Task: estimate the r2SCAN+rVV10 result for Ti4Fe5Ga (space group P4/mmm).
Answer: density of electronic states g(E) within roughly 0.2 eV on either side of the Fermi level 0.299 states/eV per atom

Q: What does mBEEF give for YLaSeS (space group #160)?
A: The density of electronic states g(E) within roughly 0.2 eV on either side of the Fermi level is 0.417 states/eV per atom and the mean carrier speed at the Fermi energy is 4.496 10⁵ m/s.